{"compound": "In2GaTe3", "space_group": "C2/m", "method": "LDA", "volume [Å³/atom]": 27.2}
{"compound": "Y3ScSb3Te", "space_group": "Amm2", "method": "PBEsol", "volume [Å³/atom]": 27.6}
{"compound": "GeSi4", "space_group": "I4_1/amd", "method": "r2SCAN", "volume [Å³/atom]": 20.6}
{"compound": "SbSe2", "space_group": "R-3m", "method": "LDA", "remark": "doubtful: it relaxed to a cell whose proportions differ from the given one's by over 8%", "volume [Å³/atom]": 24.8}